Calculated properties

Task: estimate the r2SCAN on r2SCAN+rVV10 geometries result for a surface Si atom (bonded to 3 Co and 2 Si, and to N and Sn of the adsorbate; 0.1 Å above the adsorbate-free surface's top heavy atom) beside reacted Sn(NMe2)4 (split into C6H18N3Sn (on Co and Si) and C2H6N (on Si)) on adsorbate-free (111) surface of CoSi<sub>2</sub> with Si/Co/Si as its top three atomic layers (adsorption density 0.91 nm⁻²) (remark: other products may be lower).
Answer: Bader charge on Si in the ground state 0.93 e and q<sub>Bader</sub>(Si) with the core hole (hole charge included) 0.04 e

Task: estimate the DFT-PBEsol result for LaInO<sub>3</sub> perovskite (space group 62 (Pnma), zero applied stress, pseudo-cubic basis with c ≥ b ≥ a).
Answer: a 4.107 Å, length of lattice vector b 4.116 Å, c 4.116 Å and unit-cell volume per formula unit (V/Z) 69.51 Å3

Task: estimate the PBEsol on r2SCAN geometries result for slip by [100] on (010) in nickel germanide (Pnma, orthorhombic) (slip between adjacent atomic layers 1.72 Å apart, cell setting with b < a < c) (remark: not checked against measurements).
Answer: γ<sub>us</sub> (normal relaxation only) 1737 mJ/m²

Task: estimate the DFT-PBEsol result for the band of the C-C stretch of CH bonded to two C and Hf (the higher in wavenumber of 2 such; 2 modes per cell) at the reacting site before the step O-Hf(C5H5)(NMe2)2* → O-HfH(C5H5)(NMe2)* + MeN=CH2 (earlier: HfCp(NMe2)3 binds at O-H and loses NMe2 as HNMe2) on α-cristobalite SiO<sub>2</sub>(101) with a single-silanol density of 4.9 nm⁻² (cell area 1.6 nm²) (remark: not checked against measurements; rough, from few k-points).
Answer: integrated IR absorption intensity per cell, summed over both in-plane polarisations 2.1 km/mol

Task: estimate the RPBE//r2SCAN+rVV10 result for the reaction AsH3(g) → AsH2* + H* (dissociative adsorption) at the two atoms of one dimer (bare Si and bare Si) on clean Si(001)-(2×1) with a subsurface P atom under the reaction site (2.36 nm² surface cell) (remark: r2SCAN+rVV10 missed its lab check on barriers; a lower path may exist).
Answer: E<sub>TS</sub> − E(separated reactants) 0.16 eV and activation energy of the reverse reaction 2.03 eV

Task: estimate the r2SCAN ΔSCF on r2SCAN+rVV10 geometries result for an F atom (bonded to C, and to Al of the surface) of intact adsorbed CF4 on bare (0001) surface of α-Al<sub>2</sub>O<sub>3</sub> (adsorption density 0.73 nm⁻²) (remark: its lab check passed, but had no case like this).
Answer: F 1s core-electron binding energy (CEBE) from the adsorbate-free substrate's vacuum level on a scale anchored to one measured line 695.23 eV

Task: estimate the hybrid DFT (HSE06) result for P42/nmc tetragonal ZrO<sub>2</sub>, Sb on 6.25% of cation sites, compensating O vacancies on 1.56% of O sites (fully relaxed, single Zr<sub>30</sub>Sb<sub>2</sub>O<sub>63</sub> SQS) (remark: not checked against measurements; the tetragonal cell is distorted, and is tetragonal only on average).
Answer: calculated electronic band gap (counting any defect levels) 4.13 eV

Q: What does transition-state theory on optB88-vdW//r2SCAN+rVV10 give for the reaction SiMe2(nBu)(NMe2) → SiMe2(nBu)* + NMe2* (SiMe2(nBu)(NMe2) = butyl(dimethylamino)dimethylsilane) on clean (111) surface of copper (1.48 nm² surface unit cell, gas-phase pressure of 10 Pa) (remark: r2SCAN+rVV10 missed its lab check on sticking probabilities; with estimated vibrations)?
A: The log10(k/s⁻¹) from the adsorbed state at 250 °C is -5.7.

Q: What does HSE06 on r2SCAN+rVV10 geometries give for polar Pca2₁ HfO<sub>2</sub> containing Er on 6.25% of cation sites together with compensating O-site vacancies on 1.56% of O sites (stress-free, single Hf<sub>30</sub>Er<sub>2</sub>O<sub>63</sub> special quasirandom structure, collective polarization reversal through the Pbcm intermediate with oxygen crossing the cation planes) (remark: not checked against measurements)?
A: The energy barrier to polarisation reversal, ΔE<sub>b</sub> is 193.6 meV per formula unit.

Task: estimate the DFT-PBEsol result for strontium palladium boride (SrPd<sub>4</sub>B) (Pnma, orthorhombic) (r²SCAN meta-GGA geometry, axes labelled c, a, b from longest to shortest).
Answer: ballistic-limit conductance per cross-sectional area, current crossing the (111) plane 0.331 ×10¹⁵ S/m²

Q: What does r2SCAN+rVV10//rev-vdW-DF2 give for the surface reaction Ti(CH<sub>3</sub>CH(CH<sub>2</sub>)CH<sub>3</sub>)Cl<sub>3</sub>(ads) → TiCl<sub>3</sub>(ads) + CH<sub>3</sub>CH(CH<sub>2</sub>)CH<sub>3</sub>(ads) on Al-terminated γ-TiAl(110) (remark: the same calculation in rev-vdW-DF2 missed its lab check; the slab's lower magnetic state isn't used)?
A: The E<sub>a</sub> from the adsorbed reactant is 0.67 eV.

Task: estimate the hybrid DFT (HSE06) result for the cross-layer Cl_SV_S complex in suspended monolayer 2H-WS<sub>2</sub> (remark: a lower bound, as the guest's own compounds aren't counted; not checked against measurements).
Answer: E<sub>form</sub> of the neutral defect, W-rich, Cl reference: Cl<sub>2</sub> gas 1.48 eV and E<sub>form</sub> of the neutral defect, S-rich, Cl reference: Cl<sub>2</sub> gas 4.23 eV